Computed values

At the PET-OMAD-S (machine-learned potential) level, chalcopyrite CuBS₂ (+0.8% biaxial strain in the (100) plane) shows an average volume per atom of 13.9 Å3/atom.
According to DFT-r2SCAN, FeSc₆Se₂ (P6̄2m, hexagonal) has an average volume per atom of 19.6 Å3/atom.
According to DFT-PBEsol, Ga₂Cu₂ZrHf (P6̄m2, hexagonal) (-0.5% uniaxial strain along [0001]) has an average volume per atom of 15.9 Å3/atom.
According to MACE-MPA-0 (machine-learned potential), Ni₂Co₂RuSi₁₀ (R3m, rhombohedral) has an average volume per atom of 13.6 Å3/atom.
At the PET-MAD-S 1.6+D3(BJ) (machine-learned potential) level, Kr (P6₃/mmc, hexagonal) (at 1 GPa) shows an average volume per atom of 37.9 Å3/atom.
According to rev-vdW-DF2, Nb₂SSeTe₂ (P3m1, trigonal) (P3m1 order with 31% unlike pairs) has an average volume per atom of 23.8 Å3/atom.
According to GFN1-xTB (tight binding), Al₄As₃N (Pm3̄m, cubic) has an average volume per atom of 15.2 Å3/atom.
At the DFT-r2SCAN level, MoRu2 (C2/m) (+2% uniaxial strain along [100]) shows an average volume per atom of 14.3 Å3/atom.
According to DFT-r2SCAN, TaSbRh₆ (P4/mmm, tetragonal) has an average volume per atom of 14.8 Å3/atom.
At the PET-OMat-S (machine-learned potential) level, Ag₂Sc₃ (I4/mmm, tetragonal) shows an average volume per atom of 21.5 Å3/atom.
According to DFT-PBEsol, AlSc₄N₅ (I4/m, tetragonal) has an average volume per atom of 10.7 Å3/atom.
According to PET-OMat-S (machine-learned potential), TiZrHf₂N₄ (Pmmm, orthorhombic) has an average volume per atom of 11.3 Å3/atom.